First-principles data

| Formula | System | Theory | Remark | Energy difference from the polar Pca2_1 phase, E − E(Pca2_1) [meV per formula unit] |
|---|---|---|---|---|
| tetragonal (P42/nmc) ZrO2 with Al on 6.25% of the cation sites and compensating vacancies on 1.56% of the O sites, with the dopants filling adjacent cation planes in turn, normal to the polar phase's b axis | stress-free, Zr30Al2O63 cell | DFT (r2SCAN) | the same calculation in r2SCAN+rVV10 missed its lab check | -14.9 |
| antipolar orthorhombic (Pbca) Hf0.5Zr0.5O2 with Al on 6.25% of the cation sites, Ti on 3.12% of the cation sites and compensating vacancies on 1.56% of the O sites | stress-free, one quasi-random Zr15Hf14Al2TiO63 cell | DFT-PBEsol | not checked against measurements | -2.1 |
| tetragonal (P42/nmc) Hf0.5Zr0.5O2 with Se on 3.12% of the anion sites | fully relaxed, single Hf16Zr16O62Se2 SQS | DFT (LDA) | the same calculation in r2SCAN+rVV10 missed its lab check; the tetragonal cell is distorted, and is tetragonal only on average | 28.0 |
| scandium and molybdenum co-doped ZrO2, antipolar orthorhombic phase (Pbca), at 12.5% and 6.25% of cation sites, respectively | fully relaxed, single Zr26Sc4Mo2O64 SQS | DFT (LDA) | not checked against measurements | -6.9 |